Computed values

Task: estimate the linear response in LDA result for LaPd3S4 (Pm-3n).
Answer: maximum Stoner factor 0.35